[r²SCAN+rVV10] Tl2CaThTe4 [I-42m]: magnetic moment per atom = 0.0 Bohr magnetons per atom
[DFT (r2SCAN)] CaPuF5 [P4/mmm] (remark: the magnetic order is undecided): magnetic moment per atom = 0.7 Bohr magnetons per atom
[DFT (r2SCAN)] Cr2MnCoP2 [Pmc21]: magnetic moment per atom = 0.0 Bohr magnetons per atom
[DFT-PBE] SrAgP [P63/mmc]: magnetic moment per atom = 0.0 Bohr magnetons per atom
[r²SCAN+rVV10] CsAgAt2 [Cmcm]: magnetic moment per atom = 0.0 Bohr magnetons per atom
[r²SCAN+rVV10] CaGd2CBr3 [I4122]: magnetic moment per atom = 0.0 Bohr magnetons per atom
[r²SCAN+rVV10] Cs2PdBr4Cl2 [I4/mmm]: magnetic moment per atom = 0.0 Bohr magnetons per atom
[r²SCAN+rVV10] RbMnH3 [Pm-3m]: magnetic moment per atom = 0.0 Bohr magnetons per atom
[r²SCAN+U+rVV10] Mn2O(OH)3 [C2/m] (remark: the magnetic order is undecided): magnetic moment per atom = 0.0 Bohr magnetons per atom
[r²SCAN+D4] Lu2Te3 (lutetium(III) telluride) [Fddd]: magnetic moment per atom = 0.0 Bohr magnetons per atom
[r²SCAN+rVV10] LaScOSe2 [C2/m]: magnetic moment per atom = 0.0 Bohr magnetons per atom
[r²SCAN+U] Li7Mn2O9 [Cm]: magnetic moment per atom = 0.2 Bohr magnetons per atom
[DFT (r2SCAN)] SrCaSi4 [I-4m2]: magnetic moment per atom = 0.0 Bohr magnetons per atom
[DFT (r2SCAN)] CaCuH3 [Pm-3m]: magnetic moment per atom = 0.0 Bohr magnetons per atom
[r²SCAN+U+rVV10] TiVBr4 [P2/m] (remark: the magnetic order is undecided): magnetic moment per atom = 0.2 Bohr magnetons per atom
[DFT (r2SCAN)] ZnMnTe2 [P-4m2]: magnetic moment per atom = 0.0 Bohr magnetons per atom
[DFT-PBEsol] Co2BeSi [Fm-3m]: magnetic moment per atom = 0.0 Bohr magnetons per atom
[r²SCAN+rVV10] rhombohedral silver bismuth selenide: magnetic moment per atom = 0.0 Bohr magnetons per atom
[r²SCAN+rVV10] Cd5S4Cl2 [Cm]: magnetic moment per atom = 0.0 Bohr magnetons per atom
[r²SCAN+rVV10] SrBi3 [Pm-3m]: magnetic moment per atom = 0.0 Bohr magnetons per atom
[r²SCAN+rVV10] KTlAl2Se4 [I422]: magnetic moment per atom = 0.0 Bohr magnetons per atom
[rev-vdW-DF2] BSF [Cm]: magnetic moment per atom = 0.0 Bohr magnetons per atom
[r²SCAN+D4] PtCOCl2 [P21/c]: magnetic moment per atom = 0.0 Bohr magnetons per atom
[DFT (r2SCAN)] CsAgNpS3 [Cmcm]: magnetic moment per atom = 0.5 Bohr magnetons per atom